Simulation summary

* Fe$_3$CoNi, (11$\bar{2}$0)-cut slab, ca. 7 Å thick, outermost iron exchanged for aluminum: r2SCAN work function 4.23 eV